DFT results

Within mBEEF, a neutral Cu interstitial in MoCu3Te4 (P-43m) (32-atom cell) is found to have a DOS near E_F (about ±0.4 eV) of 0.706 states/eV per atom. A neutral vacancy on the gallium sublattice (V_Ga) (site 1 of 3) in tetragonal Sr2ZnGa4Al3 (No. 115) (periodic cell with 30 atoms) was studied in PBEsol, where its DOS near E_F (about ±0.4 eV) equals 0.304 states/eV per atom. Within HSE12, lead replacing titanium (Pb_Ti) in beta-Ti3Au (No. 223) (1-in-24 replacement) is found to have a DOS near E_F (about ±0.4 eV) of 0.567 states/eV per atom. mitrofanovite Pt3Te4 was studied in HISS, where its DOS near E_F (about ±0.4 eV) equals 0.257 states/eV per atom. Within r²SCAN, tetragonal TiRu4Al3 (No. 139) is found to have a DOS near E_F (about ±0.4 eV) of 0.651 states/eV per atom. Germanium replacing tin (Ge_Sn) in L12 Pt3Sn (1-in-8 replacement) was studied in BLYP, where its DOS near E_F (about ±0.4 eV) equals 0.344 states/eV per atom. A neutral vacancy on the silver sublattice (V_Ag) (12-fold site) in tetragonal MgAg5Zn (No. 123) (periodic cell with 28 atoms) was studied in r²SCAN+D3(BJ)-ATM, where its DOS near E_F (about ±0.4 eV) equals 0.305 states/eV per atom. Within LDA, manganese replacing copper (Mn_Cu) in tetragonal Mg6LaCu2 (No. 123) (25% Mn substitution) (remark: doubtful: the k-mesh, or the interpolation on it, may be too coarse) is found to have a DOS near E_F (about ±0.4 eV) of 0.612 states/eV per atom and a spin polarisation of the electronic states near the Fermi level of -12.95 %. Silver replacing copper (Ag_Cu) in monoclinic MgLaCu2Si2 (No. 12) (1-in-8 replacement) was studied in PBEsol, where its DOS near E_F (about ±0.4 eV) equals 0.357 states/eV per atom. triclinic Nb7AlB6 (No. 2) (short dopant–dopant distance) was studied in HSE12, where its DOS near E_F (about ±0.4 eV) equals 0.200 states/eV per atom. Within PBEsol, tungsten replacing molybdenum (W_Mo) (next to 9 Ge) in monoclinic TaMo3Ge7Si (No. 6) (1-in-6 replacement) is found to have a DOS near E_F (about ±0.4 eV) of 0.232 states/eV per atom. O substituting for P in AgCu5P (P4/mmm) (1 in 4) was studied in r²SCAN, where its DOS near E_F (about ±0.4 eV) equals 0.330 states/eV per atom.